HfO2 in Pca21, Al on Hf's site next to Ta on Hf's site, charge +1, spin 1/2, about C1 symmetry, nucleus: Hf with 7 O at 2.01 to 2.33 Å, 2.33 Å from the atom with the most spin
functional: HSE06
remark: the electron may be partly the host's own
Voronoi spin population of the atom: -0.007 electrons
atomic d spin population ρd (PAW sphere): -0.006 electrons